First-principles data

## bare Ir(111), surface Ir atom (bonded to 9 Ir, and to C of the adsorbate; 0.1 Å above the adsorbate-free surface's top heavy atom; one of 2 alike) beside intact adsorbed C2H4, coverage 0.98 per nm²
r2SCAN ΔSCF on r2SCAN+rVV10 geometries results
Ir 4f7/2 binding energy (referenced to the Fermi level, calibrated to one measured line): 60.43 eV
Ir 4f7/2 binding energy shift relative to the substrate peak: -0.38 eV
Ir 4f7/2 initial-state shift vs. the substrate line: -0.47 eV
relaxation contribution to the Ir 4f7/2 chemical shift with respect to the substrate peak: 0.09 eV